formula	space group	theory	ΔE_f [eV atom⁻¹]
tetragonal Zr2Pt2GaBi	I-42d, tetragonal	HSE06	-1.08